| Compound | Space group | Case | Method | Remark | Result |
|---|---|---|---|---|---|
| AuCu3-type ScGa₃ | - | (111) surface plane | DFT-r2SCAN | on (111), O next to Sc, H to Ga and Sc | E_a(H₂O* dissociation, r2SCAN) 0.84 eV; ΔE‡_diss from H₂O(g) (r²SCAN) 0.11 eV; r2SCAN final-state (FS) energy of H₂O split into neighbouring adsorbates -0.63 eV; r2SCAN transition-state energy for H₂O dissociation 0.11 eV |
| orthorhombic Ta₄Mo₃Fe | No. 47 | (001) surface plane | DFT-r2SCAN | on the TaFe side of (001), O nearest to Ta, H to Fe | E_a(H₂O* dissociation, r2SCAN) 0.37 eV; r2SCAN transition-state energy for H₂O dissociation -0.42 eV |
| tetragonal Fe₁₃Co₃ | No. 123 | (110) surface plane | DFT-r2SCAN | on the Fe side of (110), next to Fe | E_a(H₂O* dissociation, r2SCAN) 0.47 eV; r2SCAN final-state (FS) energy of H₂O split into neighbouring adsorbates -2.09 eV; r2SCAN transition-state energy for H₂O dissociation -0.038 eV |
| orthorhombic Co₃B | No. 62 | (110) surface plane | DFT-r2SCAN | on (110), O next to Co, H to B and Co | E_a(H₂O* dissociation, r2SCAN) 0.99 eV; ΔE‡_diss from H₂O(g) (r²SCAN) 0.23 eV; r2SCAN final-state (FS) energy of H₂O split into neighbouring adsorbates -0.60 eV; r2SCAN transition-state energy for H₂O dissociation 0.233 eV |
| hexagonal HfRe₂ | No. 194 | (0001) surface plane | DFT-r2SCAN | on (0001), O next to Hf, H to Hf and Re | E_a(H₂O* dissociation, r2SCAN) 0.28 eV; r2SCAN final-state (FS) energy of H₂O split into neighbouring adsorbates -2.55 eV; r2SCAN transition-state energy for H₂O dissociation -0.987 eV |
| CuPt-ordered Ga₀.₅Al₀.₅As | - | (112̄0) surface plane | DFT-r2SCAN | on (11−20), O next to Al, H to As | E_a(H₂O* dissociation, r2SCAN) 0.59 eV; r2SCAN transition-state energy for H₂O dissociation -0.73 eV; r2SCAN final-state (FS) energy of H₂O split into neighbouring adsorbates -1.46 eV |
| rhombohedral Ti₄C₃N | No. 166 | (011̄8) surface plane | DFT-r2SCAN | on (01−18), O next to Ti, H to C and Ti | E_a(H₂O* dissociation, r2SCAN) 0.45 eV; r2SCAN transition-state energy for H₂O dissociation -0.206 eV |
| orthorhombic Pr₃Ni | No. 62 | (010) surface plane | DFT-r2SCAN | on (010), next to Pr | E_a(H₂O* dissociation, r2SCAN) 0.11 eV; r2SCAN transition-state energy for H₂O dissociation -0.765 eV |
| orthorhombic ZrRhGe | No. 62 | (210) surface plane | DFT-r2SCAN | on (210), O next to Zr, H to Rh and Zr | E_a(H₂O* dissociation, r2SCAN) 0.53 eV; r2SCAN transition-state energy for H₂O dissociation -0.435 eV; r2SCAN final-state (FS) energy of H₂O split into neighbouring adsorbates -1.87 eV |
| orthorhombic Nb₇B₄C₄ | No. 71 | (001) surface plane | DFT-r2SCAN | on (001), O next to Nb, H to C and Nb | E_a(H₂O* dissociation, r2SCAN) 0.67 eV; ΔE‡_diss from H₂O(g) (r²SCAN) 0.08 eV; r2SCAN transition-state energy for H₂O dissociation 0.081 eV |
| rhombohedral Ti₂TaMo₂ | No. 166 | (112̄0) surface plane | DFT-r2SCAN | on (11−20), O next to Ti, H to Ta and Ti | E_a(H₂O* dissociation, r2SCAN) 0.07 eV; r2SCAN transition-state energy for H₂O dissociation -0.739 eV |
| cubic TiTaRu₂ | No. 225 | (110) surface plane | DFT-r2SCAN | on (110), O next to Ti, H to Ru and Ti | E_a(H₂O* dissociation, r2SCAN) 0.32 eV; r2SCAN transition-state energy for H₂O dissociation -0.671 eV |
| tetragonal CaLa₂Sb₂ | No. 139 | (001) surface plane | DFT-r2SCAN | on the La side of (001), next to La | E_a(H₂O* dissociation, r2SCAN) 0.56 eV; r2SCAN transition-state energy for H₂O dissociation -0.151 eV; r2SCAN final-state (FS) energy of H₂O split into neighbouring adsorbates -2.86 eV |
| tetragonal Ag₂HgSiTe₄ | No. 121 | (102) surface plane | DFT-r2SCAN | on (102), O next to Si, H to Te | E_a(H₂O* dissociation, r2SCAN) 0.48 eV; r2SCAN transition-state energy for H₂O dissociation -0.25 eV; r2SCAN final-state (FS) energy of H₂O split into neighbouring adsorbates -1.08 eV |
| Ni5Si2 | Cccm | (130) surface | DFT-r2SCAN | on (130), O next to Si, H to Ni | E_a(H₂O* dissociation, r2SCAN) 0.98 eV; ΔE‡_diss from H₂O(g) (r²SCAN) 0.34 eV; r2SCAN final-state (FS) energy of H₂O split into neighbouring adsorbates -1.12 eV; r2SCAN transition-state energy for H₂O dissociation 0.343 eV |
| monoclinic Na₃InBi₂ | No. 14 | (211̄) surface plane | DFT-r2SCAN | on (21−1), O next to Na, H to Bi and Na | E_a(H₂O* dissociation, r2SCAN) 0.81 eV; r2SCAN transition-state energy for H₂O dissociation -0.002 eV |
| cubic Nb₆OsAl | No. 200 | (100) surface plane | DFT-r2SCAN | on the Nb2Al side of (100), next to Nb | E_a(H₂O* dissociation, r2SCAN) 0.30 eV; r2SCAN final-state (FS) energy of H₂O split into neighbouring adsorbates -2.38 eV; r2SCAN transition-state energy for H₂O dissociation -0.695 eV |
| monoclinic Mn₃CoB₄ | No. 6 | (101) surface plane | DFT-r2SCAN | on the Co side of (101), O next to Mn, H to Co and Mn | E_a(H₂O* dissociation, r2SCAN) 0.29 eV |
| hexagonal HfTiAl | No. 194 | (112̄0) surface plane | DFT-r2SCAN | on (11−20), next to Hf and Ti | E_a(H₂O* dissociation, r2SCAN) 0.30 eV; r2SCAN transition-state energy for H₂O dissociation -0.59 eV |
| orthorhombic VCo₂B₄ | No. 71 | (112) surface plane | DFT-r2SCAN | on (112), O next to V, H to B, Co and V | E_a(H₂O* dissociation, r2SCAN) 0.95 eV; ΔE‡_diss from H₂O(g) (r²SCAN) 0.21 eV; r2SCAN final-state (FS) energy of H₂O split into neighbouring adsorbates -0.50 eV; r2SCAN transition-state energy for H₂O dissociation 0.21 eV |
| orthorhombic TaMoB | No. 63 | (111) surface plane | DFT-r2SCAN | on (111), O next to Ta, H to B and Ta | E_a(H₂O* dissociation, r2SCAN) 0.53 eV; r2SCAN transition-state energy for H₂O dissociation -0.47 eV; r2SCAN final-state (FS) energy of H₂O split into neighbouring adsorbates -1.72 eV |
| hexagonal TbPt₂In | No. 194 | (101̄2) surface plane | DFT-r2SCAN | on (10−12), O next to Tb, H to Pt and Tb | E_a(H₂O* dissociation, r2SCAN) 0.26 eV; r2SCAN transition-state energy for H₂O dissociation -0.763 eV |
| monoclinic HfNb₆Mo₂ | No. 12 | (310) surface plane | DFT-r2SCAN | on (310), O nearest to Hf and Nb, H to Mo | E_a(H₂O* dissociation, r2SCAN) 0.22 eV; r2SCAN transition-state energy for H₂O dissociation -0.607 eV |
| tetragonal Pt₁₅AlSn₄ | No. 123 | (115) surface plane | DFT-r2SCAN | on (115), nearest to Al and Pt | E_a(H₂O* dissociation, r2SCAN) 0.50 eV; r2SCAN transition-state energy for H₂O dissociation -0.14 eV; r2SCAN final-state (FS) energy of H₂O split into neighbouring adsorbates -0.85 eV |